Calculated properties

With r2SCAN with a full core hole, we obtain for an O atom (neighbours In at 2.05 Å (which has 5 O), In at 2.09 Å (6 O), In at 2.10 Å (4 O); 2.18 Å from the defect) at an O vacancy (charge +2; the missing O was bonded to 4 In; nearest metals In at 2.2 Å, In at 2.4 Å, In at 2.7 Å, In at 2.8 Å and In at 3.5 Å) in amorphous In-Ga-Zn oxide (In:Ga:Zn = 10:1:1) (1 eV broadening, energy scale calibrated to ZnO's measured peak) (remark: such values missed their lab check; a learned potential made the glass) an oxygen K-edge absorption peak energy (5th of 5 peaks) of 546.9 eV.
Calculations on the reaction RuF₅* → RuF₄* + F* on Al-terminated RuAl(100) precovered with 4.7 C₂H₅ per nm² (1.07 nm² of surface per periodic cell) with optB88-vdW//rev-vdW-DF2 (remark: the same calculation in rev-vdW-DF2 missed its lab check on clean surfaces' barriers; the layer rearranges into a higher form than its reference, and a lower one may exist; it may split as it lands) yield a forward activation barrier from the adsorbed reactant of 0.82 eV.